First-principles data

- NbTiS2Se2 (space group R3m), 3 GPa: DFT-LDA density of states within about 0.2 eV of the Fermi level 0.675 states/eV per atom
- Zr2Ta2C3 (space group C2/m): TASK density of states within about 0.2 eV of the Fermi level 0.265 states/eV per atom
- Ta2Pd3Pt3 (space group Pmmm): AM05 density of states within about 0.2 eV of the Fermi level 0.356 states/eV per atom
- Sr2Mg2ZnCu3Si4 (space group Cm): hybrid DFT (HSE06) volume 18.9 Å³/atom
- Sc4CdCu2Zn (space group R-3m), -1.5% biaxial strain in the (0001) plane: DFT (r2SCAN) lattice constant a 4.648 Å, lattice constant c 23.36 Å, density 5.525 g/cm³, mean distance to the nearest neighbour 2.824 Å, shortest distance from Cd to its first shell of neighbours 2.895 Å, longest distance from Cd to its first shell of neighbours 3.305 Å
- Pd3Se4 (space group Fd-3m), lattice parameters set to Mn3Se4 values: PBEsol+SOC density of states within about 0.4 eV of the Fermi level 0.555 states/eV per atom
- C8H12P4 (space group P-1): r²SCAN+D3(BJ) (remark: doubtful) hole mass (harmonic mean over directions) 1.283 m_e
- Ni5In (space group Cmmm), magnetic ordering: ferromagnetic: DFT (PBEsol) energy of formation -0.04 eV/atom
- Ir2Co7Ni (space group P3m1), 20 GPa: DFT (PBEsol) calculated band gap 0.00 eV
- Bi2SO5 (space group P1): vdW-DF-cx energy of formation -1.44 eV/atom
- TiAu4 (space group I4/m), +0.5% axial strain in the [100] direction: DFT (r2SCAN) lattice constant c 3.958 Å, density 16.36 g/cm³, mean distance to the nearest neighbour 2.805 Å, shortest distance from Ti to its first shell of neighbours 2.839 Å, longest distance from Ti to its first shell of neighbours 2.924 Å; vs observed: unstrained TiAu4 (NiMo4 type, I4/m): c = 4.043 Å
- CsRbK2Ca4As4 (space group I4mm): SevenNet-l3i5 (machine-learned potential) bulk modulus 18 GPa
- ScCrFe2C (space group P4/mmm): PBEsol+SOC net moment 0.46 μB/atom
- In4P2BiSb (space group Pmm2), -1% uniaxial strain along [100]: PBEsol+D3(BJ) energy relative to the unstrained cell 0.598 meV/atom, uniaxial stress, positive in tension -0.683 GPa
- In12C2P3N (space group P1), (001)-plane biaxial strain: +2.4%, cell clamped out of plane: HSE03 calculated band gap 0.00 eV
- KHF2 (space group C2/m), lattice parameters set to TlHF2 values: DFT (PBEsol) shear modulus (Hill average) 6.92 GPa, Young's modulus (Hill average) 17.19 GPa, Poisson's ratio (Hill average) 0.243, longitudinal speed of sound in a polycrystal 3.468 km/s, transverse speed of sound in a polycrystal 2.022 km/s
- Ni3Sn-type Ni3In, biaxial ε∥ = +1.5%, (0001) plane: DFT (PBEsol) volume 12.7 Å³/atom
- ZnSe (space group P42/mnm), biaxial ε∥ = -1.5%, (100) plane: hybrid DFT (HSE06) mean electron mass 0.15 m_e; vs observed: unstrained ZnSe (F-43m): electron mass 0.16 m_e (298 K, density-of-states)
- Ir2Co8NiPt (space group C2): MS-B86bl net moment 1.35 μB/atom
- PtPd3Fe4 (space group I4/mmm), no spin: DFT (r2SCAN) (remark: doubtful: it includes the strain energy of another functional's geometry) energy relative to the ferromagnetic start 1624 meV per Fe atom
- Ag5Al2 (space group P-1): PET-OMat-S (machine-learned potential) bulk modulus 93 GPa
- CdZrO3 (space group R-3), lattice parameters set to NiZrO3 values: hybrid DFT (HSE06) calculated band gap 5.45 eV
- AuSnBi (space group I4mm): r²SCAN+rVV10 volume 24.9 Å³/atom
- Mn4Hg2S5Se (space group P3m1): DFT (PBEsol) net moment 1.66 μB/atom
- BaCu2Ga2 (space group P4/nmm): MACE-MPA-0 (machine-learned potential) volume 20.9 Å³/atom
- Fe2Sb3 (space group R-3c), biaxial ε∥ = -1.5%, (0001) plane: r²SCAN+rVV10 (remark: doubtful) volume 20.2 Å³/atom
- NaBeAs (space group P4/nmm): hybrid DFT (HSE06) calculated smallest direct gap 2.034 eV, hole mass (harmonic mean over directions) 0.291 m_e
- WNi5PtCu5 (space group Cm): PET-MAD-S 1.6 (machine-learned potential) volume 11.7 Å³/atom
- U3Si (space group I4/mmm), started as C2/m: DFT (PBEsol) density 16.76 g/cm³, mean distance to the nearest neighbour 2.837 Å, lattice constant a 5.924 Å, lattice constant c 8.379 Å, shortest distance from U to another atom 2.762 Å; vs observed: U3Si (I4/mcm): density 15.6 g/cm³
- Mn2Ir (space group C2/m): DFT (r2SCAN) density of states within about 0.2 eV of the Fermi level 0.960 states/eV per atom
- Tl2RhF6 (space group Fm-3m), -2% axial strain in the [110] direction: DFT (PBEsol) volume 16.7 Å³/atom
- Hf5Os4Co (space group P4/mmm): MACE-MPA-0 (machine-learned potential) volume 16.9 Å³/atom